First-principles data

Ta substituting for Nb in NbRu2Al in Fm-3m (1 in 8) was studied in MS2, where its density of states within about 0.4 eV of the Fermi energy equals 0.069 states/eV per atom.

Within LDA, Sn₃Si₅ (tin silicide) in P3m1 (remark: doubtful) is found to have a density of states within about 0.4 eV of the Fermi energy of 0.170 states/eV per atom.

Ga₄P₃N in P-43m was studied in PBEsol+D3(BJ) (remark: doubtful), where its density of states within about 0.4 eV of the Fermi energy equals 0.045 states/eV per atom.

HfTa₂Nb₂C₅ (hafnium tantalum niobium carbide) in Cm was studied in PBE, where its density of states within about 0.4 eV of the Fermi energy equals 0.304 states/eV per atom.

Zr at the Ta position (3-fold site) in TaNbN₂ (tantalum niobium nitride) in P-6 (1 out of 9) was studied in PBEsol, where its density of states within about 0.4 eV of the Fermi energy equals 0.108 states/eV per atom.

Within r2SCAN, vanadium at the W position (next to 2 Re and 6 W) in W₆Re intermetallic in C2/m (doped with 16.7% vanadium) is found to have a density of states within about 0.4 eV of the Fermi energy of 0.484 states/eV per atom.

A neutral Co vacancy in CaCo2As2 in I4/mmm (25-atom cell) was studied in RPBE, where its density of states within about 0.4 eV of the Fermi energy equals 0.675 states/eV per atom, its spin polarisation near the Fermi level equals 4.10 %, its total spin moment per cell equals 5.596 μB and its maximum site-projected spin moment equals 0.722 μB.

A neutral H interstitial in WMoN2 in Pmm2 (32-atom cell) was studied in PBEsol, where its density of states within about 0.4 eV of the Fermi energy equals 0.486 states/eV per atom.

HgB₂CSi in Pmn2₁ was studied in PBEsol, where its density of states within about 0.4 eV of the Fermi energy equals 0.120 states/eV per atom.

Within PBE, Nb₃AlCN₃ in Pmm2 is found to have a density of states within about 0.4 eV of the Fermi energy of 0.348 states/eV per atom.

Cr at the Mo position in W₃Mo intermetallic in R-3m (biaxially strained by +1% in the (0001) plane ({111} in cubic notation), 12.5% replaced by chromium) was studied in PW91 (remark: doubtful), where its density of states within about 0.4 eV of the Fermi energy equals 0.557 states/eV per atom.

LiIn2Ag in P4/mmm was studied in rev-vdW-DF2, where its density of states within about 0.4 eV of the Fermi energy equals 0.338 states/eV per atom.

Within PBE, Si₂CGe in P3m1 is found to have a density of states within about 0.4 eV of the Fermi energy of 0.139 states/eV per atom.

A neutral W vacancy in W2B in I4/mcm (24-atom cell) was studied in PBE, where its density of states within about 0.4 eV of the Fermi energy equals 0.496 states/eV per atom.

Within LDA (VWN), Ge₃Sn in P-4m2 is found to have a density of states within about 0.4 eV of the Fermi energy of 0.090 states/eV per atom.

Ba₂TiNbO₆ (barium titanium niobium oxide) in Fm-3m was studied in AM05, where its density of states within about 0.4 eV of the Fermi energy equals 0.207 states/eV per atom.

Within PBEsol, the neutral Nb vacancy in Ta₂NbC₃ (tantalum niobium carbide) in P-3m1 (24-atom host supercell) is found to have a density of states within about 0.4 eV of the Fermi energy of 0.283 states/eV per atom.

Within WC, a two-dimensional crystal of Nb₃SnSe₈ (niobium tin selenide) is found to have a density of states within about 0.4 eV of the Fermi energy of 0.476 states/eV per atom.

Within LDA, WAsBr in Pm is found to have a density of states within about 0.4 eV of the Fermi energy of 0.448 states/eV per atom.

Within optB88-vdW, 1T-platinum(IV) selenide (with +2.4% equibiaxial strain applied parallel to (0001)) (remark: doubtful) is found to have a density of states within about 0.4 eV of the Fermi energy of 0.255 states/eV per atom.

Within r2SCAN, As at the Si position (3-fold site) in WRuSi (tungsten ruthenium silicide) in P31m (1 out of 9) (remark: doubtful: the average over energy may be far from the value at the Fermi level itself, and can even change the other way) is found to have a density of states within about 0.4 eV of the Fermi energy of 0.803 states/eV per atom.

Pd at the Pt position in TaFePtNi intermetallic in P4mm (doped with 25% palladium) was studied in PBEsol, where its density of states within about 0.4 eV of the Fermi energy equals 0.958 states/eV per atom, its spin polarisation near the Fermi level equals -39.65 %, its total spin moment per cell equals 13.71 μB and its maximum site-projected spin moment equals 2.915 μB.

Within PBEsol, Zr₂InC MAX phase in P6₃/mmc is found to have a density of states within about 0.4 eV of the Fermi energy of 0.337 states/eV per atom.

Within LDA, SnPt₃S₂Se₆ in P3m1 is found to have a density of states within about 0.4 eV of the Fermi energy of 0.167 states/eV per atom.